Simulation summary

* Li2BiSbS4 (space group #51): DFT-LDA formation energy -0.83 eV per atom
* AlBAs2 (space group R3m), +3.6% uniaxial strain along [1-100], other dimensions held: HSE06@PBE computed band gap 0.84 eV
* Hf3Ti2MoN6 (space group Pm): GGA-PBEsol formation energy -1.70 eV per atom
* TiSiC2 (space group P3m1): r²SCAN computed smallest direct gap 1.329 eV